Calculated properties

rhombohedral CuAlTi2O6 (R3), neutral O vacancy (site 1 of 2), supercell size: 40 atoms
functional: hybrid DFT (HSE06)
calculated largest spacing between adjacent energy levels near the Fermi level: 1.952 eV
calculated E_LUMO − E_HOMO: 1.952 eV